Computed values

formula, method, result
Fm-3m KCl(100) on P42/mnm GeO2(100), r²SCAN+rVV10 with HSE06 band edges, ΔE_v (KCl relative to GeO2) 1.83 eV; ΔE_c (KCl relative to GeO2) 4.68 eV
Al0.5625Ga0.4375As0.5625P0.4375/GaAs on GaAs(001), HSE06 + SOC, ΔE_c (GaAs relative to Al0.5625Ga0.4375As0.5625P0.4375) -0.113 eV; ΔE_v (Al0.5625Ga0.4375As0.5625P0.4375 relative to GaAs) -0.451 eV; calculated band gap E_g of Al0.5625Ga0.4375As0.5625P0.4375 1.87 eV; calculated band gap E_g of GaAs 1.30 eV